{"formula": "Si-Ta-Al-O-N glass (cation ratio Si:Ta:Al = 61:32:7, N/(N+O) = 0.32)", "xc": "r²SCAN", "remark": "a learned potential made the glass", "theoretical E_gap (incl. tail states) [eV]": 2.438}
{"formula": "silicon phosphorus oxide glass (P/(Si+P) = 0.19)", "xc": "r2SCAN with HSE06's shift", "remark": "a learned potential made the glass", "theoretical E_Tauc [eV]": 7.910, "index of refraction at 633 nm": 1.481}
{"formula": "Ge–Sb–Te glass (23 at.% Ge, 18 at.% Sb and 59 at.% Te)", "xc": "HSE06", "remark": "a learned potential made the glass", "theoretical E_gap (excl. tail states) [eV]": 1.205}
{"formula": "amorphous W79N21", "xc": "r²SCAN", "remark": "a learned potential made the glass; some cells are partly ordered", "harmonic specific heat at 100 K [kJ/(kg K)]": 0.0976, "harmonic specific heat at 150 K [kJ/(kg K)]": 0.120, "harmonic specific heat at 200 K [kJ/(kg K)]": 0.134, "harmonic specific heat at 250 K [kJ/(kg K)]": 0.142, "harmonic specific heat at 300 K [kJ/(kg K)]": 0.148, "harmonic specific heat at 400 K [kJ/(kg K)]": 0.156}
{"formula": "As–Te–S glass (22 at.% As, 49 at.% Te and 29 at.% S)", "xc": "r2SCAN+rVV10", "remark": "a learned potential made the glass", "mean Born effective charge of arsenic [e]": 2.30, "mean Born effective charge of sulfur [e]": -1.73, "mean Born effective charge of tellurium [e]": 0.02}
{"formula": "amorphous As2Se3", "xc": "r2SCAN+rVV10", "remark": "a learned potential made the glass", "ion-clamped dielectric constant": 8.64, "ε_static": 12.3}
{"formula": "amorphous Si74Ba26 oxide", "xc": "r2SCAN+rVV10", "remark": "a learned potential made the glass; this method failed its lab check; its conductivities tend to be low", "Allen-Feldman thermal conductivity at 300 K [W/mK]": 0.630, "heat diffusivity at 300 K [mm²/s]": 0.365}
{"formula": "hafnium titanium zirconium oxide glass (Hf0.79Ti0.12Zr0.09O2)", "xc": "r2SCAN+rVV10", "remark": "a learned potential made the glass", "ρ [g/cc]": 8.63}
{"formula": "hafnium titanium oxide glass (Ti/(Hf+Ti) = 0.35)", "xc": "r2SCAN+rVV10", "remark": "a learned potential made the glass", "ρ [g/cc]": 7.75}
{"formula": "AlNO glass (atomic ratio Al:N:O = 42.9:14.3:42.9)", "xc": "r2SCAN+rVV10", "remark": "a learned potential made the glass", "mass density [g/cc]": 3.16}
{"formula": "amorphous Ge25Se48Te27", "xc": "r2SCAN+rVV10", "remark": "a learned potential made the glass; this method failed its lab check; its conductivities tend to be low", "Allen-Feldman thermal conductivity at 300 K [W/mK]": 0.121, "heat diffusivity at 300 K [mm²/s]": 0.101}
{"formula": "Si-Ca-O-N glass (cation ratio Si:Ca = 58:42, N/(N+O) = 0.37)", "xc": "r2SCAN+rVV10", "remark": "a learned potential made the glass", "ρ [g/cc]": 2.908, "Young's modulus [GPa]": 101.369, "average coordination number of the cations": 4.878, "average nearest-neighbor bond length [Å]": 2.071, "formation energy E_f [eV/atom]": -2.462}
{"formula": "non-crystalline Fe–B–P (77 at.% Fe, 14 at.% B and 9 at.% P)", "xc": "r²SCAN", "remark": "a learned potential made the glass", "harmonic specific heat at 500 K [kJ/(kg K)]": 0.497, "harmonic specific heat at 600 K [kJ/(kg K)]": 0.505}
{"formula": "Ge–Sb–Te glass (15 at.% Ge, 10 at.% Sb and 75 at.% Te)", "xc": "r2SCAN with HSE06's shift", "remark": "a learned potential made the glass; this method failed a lab check: Tauc gap, between like materials", "theoretical E_Tauc [eV]": 0.513}
{"formula": "SiScYAlOx glass (Si:Sc:Y:Al = 57:29:8:6)", "xc": "a learned potential", "ρ [g/cc]": 2.907, "atomic number density [atoms/nm³]": 73.495, "average coordination number of the cations": 4.681}
{"formula": "niobium tantalum oxide glass (Ta/(Nb+Ta) = 0.46)", "xc": "r²SCAN", "remark": "a learned potential made the glass", "static k value": 21.845}